L12 Ni3Ge (space group Pm-3m), (311) surface, 5.3 Å film / WC / density of electronic states g(E) within roughly 0.2 eV on either side of the Fermi level 1.043 states/eV per atom
Ir4Ni2Pd3 intermetallic (space group Immm, orthorhombic) / PET-OMat-S (machine-learned potential) / formation energy per atom 0.10 eV/atom
magnesium cadmium telluride (MgCdTe2) (space group Pmc21, orthorhombic) / HSE12s / calculated bandgap 2.42 eV
yttrium aluminum gallium oxide (Y4AlGa3O12) (space group P-1, triclinic) / HSE06 / formation energy per atom -3.05 eV/atom
IrRu8 intermetallic (space group I4/mmm, tetragonal) / optPBE-vdW / calculated bandgap 0.00 eV
LiNbOsSn intermetallic (space group F-43m, cubic), aluminum on the tin site, with 25% aluminum / OFR2 / calculated largest spacing between adjacent energy levels near the Fermi level 0.224 eV / calculated HOMO-LUMO gap 0.000 eV
MgZr2ScRu2 intermetallic (space group I4mm, tetragonal) / r2SCAN / mass density 6.677 g/cc / mean NN distance 2.833 Å / lattice parameter a 4.636 Å / c-axis length 21.00 Å / mean nearest-neighbour (NN) distance of scandium for a coordination number of 4 2.813 Å / mean nearest-neighbour (NN) distance of zirconium for a coordination number of 4 2.784 Å
Ru3Co3Ni2Al4 intermetallic (space group P2/m, monoclinic), (100) slab, 6.1 Å slab / r2SCAN / density of electronic states g(E) within roughly 0.2 eV on either side of the Fermi level 0.741 states/eV per atom / spin polarization ratio near the Fermi energy -13.33 % / largest single-site spin moment (m_max) 1.727 μB